Calculated properties

At the MN15-L level, SSe2 (P21) shows a hole mass (harmonic mean over directions) of 1.118 m_e.
According to hybrid DFT (HSE06), AuBaSn3 (I4mm) (-2% (001) biaxial strain) has a computed band gap of 0.00 eV.
At the MACE-MPA-0 (machine-learned potential) level, Cr4InNiSe8 (F-43m) shows a longitudinal speed of sound in a polycrystal of 4.123 km/s, a transverse speed of sound in a polycrystal of 2.029 km/s and an elastic Debye temperature of 244.8 K.
According to HSE06+BSE, CdFO2Sb (P21/m) has a refractive index at 589 nm with excitons of 2.188.
According to DFT (r2SCAN), CoO6PdSr (P-31m) (uniaxially strained by +2% along [0001]) (remark: doubtful) has a net moment of 0.12 μB per atom.
According to DFT (r2SCAN), ordered In0.625Ga0.375Bi (C2/m) has a volume of 28.9 Å³ per atom.
According to DFT-PBEsol, A15 Mo3Ge (Pm-3n) (at 3 GPa) has a volume of 14.6 Å³ per atom.
At the DFT (r2SCAN) level, AlCaF6In (P312) shows a computed smallest direct gap of 4.496 eV.
According to r²SCAN+D3(BJ), C18H10Cl2N2O4 (P21/c) (under an applied pressure of 1.5 GPa) (remark: doubtful: two programs disagree under rVV10) has a lattice constant c of 17.49 Å.
According to B1WC, C8H9NOS (P-1) (under an applied pressure of 1.5 GPa) has a computed band gap of 4.38 eV.
At the SevenNet-l3i5 (machine-learned potential) level, Cu5Ni (P2/m) shows an energy of formation of 0.01 eV per atom.
According to DFT (r2SCAN), Mo2RhNi (Pmmn) (+1.5% biaxial strain in the (001) plane) has a longest distance from Rh to its first shell of neighbours of 2.793 Å and a strain normal to the (001) plane of -1.171 %.
At the DFT (r2SCAN) level, BC2V6 (R-3) (+1% (0001) biaxial strain) shows a strain normal to the (0001) plane of -0.411 %.
According to optB88-vdW, Hf3GeO (Cmcm) (+2.4% uniaxial strain along [100], other dimensions held) has a density of states within about 0.2 eV of the Fermi level of 0.334 states/eV per atom.
At the DFT (LDA) level, PtAuSb2 (P-3m1) shows an energy of formation of -0.14 eV per atom.
At the DFT (r2SCAN) level, Au2CuSn4 (C2/m) (+3% (010) biaxial strain) shows a lattice constant a of 13.16 Å, a lattice constant b of 4.034 Å, a lattice constant c of 7.293 Å, a density of 9.602 g/cm³, a mean distance to the nearest neighbour of 2.731 Å and a longest distance from Cu to its first shell of neighbours of 2.764 Å.
At the rev-vdW-DF2 level, an atomically thin sheet of GeSb2Se4 (remark: doubtful) shows an ionization potential of 5.04 eV.
At the DFT (r2SCAN) level, La3NbO7 (Cmcm) (+2.4% [001]/[100] shear strain) shows an energy relative to the unstrained cell of 2.452 meV/atom and a shear stress of 2.179 GPa.
According to DFT-PBEsol, InTe4Zr2 (P2/m) has an elastic Debye temperature of 183.2 K.
According to DFT-PBEsol, Cr2Si2Y (I4/mmm) ((001) in-plane biaxial strain of +2%, no out-of-plane cell relaxation) has a net moment of 0.00 μB per atom.
At the hybrid DFT (HSE06) level, ClPrSe (P4/nmm) (lattice fixed to that of PrTeCl) shows a net moment of 0.67 μB per atom.
At the DFT (r2SCAN) level, an atomically thin sheet of S3Sb2 (+1.6% uniaxial strain along the shortest lattice vector, other dimensions fixed) shows a mean distance to the nearest neighbour of 2.490 Å, a height between the outermost atoms of 4.712 Å, a shortest distance from S to its first shell of neighbours of 2.422 Å and a longest distance from S to its first shell of neighbours of 2.665 Å.
At the PET-OMAD-S (machine-learned potential) level, Cd6Se5Te (P-3m1) (remark: without LO-TO splitting) shows a top optical phonon of 157 cm⁻¹.
At the DFT (r2SCAN) level, HfLa2Pt4Sc2Zr (C222) shows an energy of formation of -1.06 eV per atom.